{"formula": "Zr4RhPd", "sg": "P4/mmm", "xc": "r²SCAN", "mean Bader charge (Rh) [e]": -1.70, "mean Bader charge (Pd) [e]": -1.52}
{"formula": "Na3Mn3GeO8", "sg": "C2/m", "xc": "r²SCAN+U", "net magnetic moment [μB per atom]": 0.3}
{"formula": "Al3Au4AgSr2", "sg": "P-4m2", "xc": "r²SCAN", "states at the Fermi level [per eV per atom]": 0.42}
{"formula": "AlIr2Ta2Sb", "sg": "I-42d", "xc": "r²SCAN", "field gradient Vzz (Ta) [×10²¹ V/m²]": -10.8, "field gradient's asymmetry (Ta)": 0.89, "quadrupole coupling size (Ta) [MHz]": 830, "highest NQR line (Ta) [MHz]": 163, "field gradient Vzz (Al) [×10²¹ V/m²]": -0.21, "field gradient's asymmetry (Al)": 0.00}
{"formula": "SrRuSbO6", "sg": "P312", "xc": "r²SCAN", "largest spin moment within a sphere [μB]": 1.57}
{"formula": "Ag3Al", "sg": "Imm2", "xc": "r²SCAN", "mean interband ε2 from 800 to 2500 nm": 23}
{"formula": "Ir2Y3Ge4", "sg": "C2/m", "xc": "r²SCAN", "electrons per atom (filled shells, Y 4d)": 2.1, "band centre from the Fermi level (filled shells, Y 4d) [eV]": -2.78, "electrons per atom (filled shells, Ir 5d)": 8.1, "band centre from the Fermi level (filled shells, Ir 5d) [eV]": -3.27, "electrons per atom (filled shells, Ge 4s)": 1.4, "band centre from the Fermi level (filled shells, Ge 4s) [eV]": -9.27}
{"formula": "Ir2Ni6V", "sg": "C2/m", "xc": "r²SCAN", "formation energy [eV per atom]": -0.1}